First-principles data

r2SCAN+rVV10 run on lone Ni adatom on 1.5% biaxially compressed Ag(111) (remark: this method missed its lab check on metal adatoms) finished: adsorption energy from the free atom (negative if bound) = -2.539 eV
TASK run on O interstitial near the Al2SiO5/GaN(0001) interface, 1.3 Å into the GaN from interface 2, the N face, (000-1), of GaN against Al2SiO5, bonded to 4 Ga at charge +2, bonded to 3 Ga at charge -2 (remark: one site in one model; a metastable level in HSE06; the same calculation in HSE06 missed its lab check) finished: transition level above valence band of GaN (+1/0) = 0.63 eV
HSE06+rVV10 on r2SCAN+rVV10 geometries run on one Sc atom on suspended single-layer 1T-PtS2 with a closest-spaced pair of V_S, one per face (remark: the same calculation in r2SCAN+rVV10 missed its lab check; the empty opening is metastable) finished: energy relative to the free atom (at the transition state for passing through) = -6.38 eV, energy relative to an adatom on the pristine sheet (at the transition state for passing through) = -1.96 eV
PBEsol ΔSCF on r2SCAN+rVV10 geometries run on pristine Co(0001), Cl atom (bonded to Mo, and to 3 Co of the surface) of intact adsorbed MoOCl4, coverage 1.19 × 10¹⁴ cm⁻² (remark: not checked against measurements; at best metastable, as a reacted form is lower) finished: core-level Cl 2p3/2 binding-energy shift (relative to Cl bonded to Mo in gaseous MoOCl4, after adding the adsorbate-free surface's work function) = -1.83 eV
r2SCAN meta-GGA run on 4H-silicon carbide (space group P6_3mc, No. 186), V_Si–B_C center, on the C h site and the Si h site, net spin polarization 0 μB in the +1 charge state and 1 μB in the 0 charge state (remark: one charge is never the lowest (negative U); the same atoms are lower as another defect; the spin is unsure; it has rearranged away from the named sites; the carrier changes its orbital on the way; from an extrapolated curve; such barriers missed their lab check, and real ones can be far lower) finished: classical capture barrier from the configuration-coordinate curves (electron capture at charge +1) = 0.03 eV
rev-vdW-DF2 run on SiH2Br2 adsorbed on Si-terminated ZrSi2(021) (axes c < a < b) finished: zero-point energy change on adsorption = 0 eV, net Bader charge on the adsorbate = -0.14 e, work function change on adsorption (one adsorbate per 0.92 nm²) = 0.11 eV, highest harmonic wavenumber of the adsorbate = 2186 cm-1
RPBE//rev-vdW-DF2 run on Si2Cl6(ads) → SiCl2SiCl3(ads) + Cl(ads) on Si-terminated IrSi(011), axes b < a < c, at an F precoverage of 5.1 nm⁻², surface cell area 1.57 nm² (remark: the saddle has no imaginary mode on a rigid slab; the reactant is unbound in this method, so this means little) finished: activation barrier from the adsorbed reactant = 2.38 eV
RPBE//r2SCAN+rVV10 run on fluorinated anatase TiO2(001), with 4.7 terminal F per nm², after replacing 3.1 O per nm² by 2 F each, reaction O(surface) + 2 HF(g) → 2 F(surface) + H2O(g), 1.28 nm² cell (remark: not checked against measurements; a rebuilt layer, which a real surface needn't reach) finished: mean reaction energy (from zero up to this coverage) = -0.81 eV, mean reaction energy (from 2.3 per nm² up to this coverage) = -0.98 eV
DD-r2SCAN run on MgO (space group Fm-3m), Al on Mg's site next to Li on Mg's site, in its lowest form at each charge (remark: not checked against measurements) finished: relaxation volume (charge +1, Fermi level at the valence band top) = -3.0 Å³, relaxation volume (charge +1, Fermi level at the conduction band bottom) = 7.4 Å³
HSE06 hybrid DFT run on beta-Ga2O3 (space group C2/m), C on O's site next to interstitial Li, charge 0, spin 1/2, on the O site with 4 Ga at a mean 2.01 Å, about C1 symmetry, nucleus: O with 3 Ga at 1.84 to 1.96 Å, 3.03 Å from the atom with the most spin (remark: this charge is never the stable one) finished: isotropic ¹⁷O hyperfine coupling a = -20.8 MHz, axial ¹⁷O hyperfine coupling b (A∥ = a + 2b) = -4.57 MHz, quadrupole coupling eQVzz/h of ¹⁷O = 6.77 MHz, field-gradient asymmetry η = 0.09, net spin on the atom (in its Voronoi cell) = 0.027 electrons, net s spin on the atom (in its PAW sphere) = 0.003 electrons
r2SCAN meta-GGA run on amorphous InGaZnO_x (In/Ga/Zn molar ratio 1/1/4), Zn atom (bonded to 4 O; 2.60 Å from the defect) at an O vacancy holding two H (charge 0; as two H on metals; the missing O was bonded to 1 In, 1 Ga and 2 Zn; nearest metals Ga at 1.8 Å, Zn at 2.1 Å, In at 2.4 Å, Zn at 2.6 Å and Ga at 3.3 Å) (remark: not checked against measurements; a learned potential made the glass; with the core hole its sign may differ) finished: initial-state Zn 1s binding-energy shift (relative to its element's mean in the defect-free film) = -0.16 eV, initial-state Zn 1s binding-energy shift (relative to the same atom without the defect) = -0.07 eV
HSE06 hybrid DFT run on α-quartz germania (space group P3_121, No. 152), H_i–Al_Ge center, charge +1, spin 1/2, about C1 symmetry, nucleus: O with 1 Al at 1.82 Å and 1 Ge at 1.83 Å, with the most spin (remark: HSE06, which gave the structure, may spread the hole too far) finished: net p spin on the atom (in its PAW sphere) = 0.639 electrons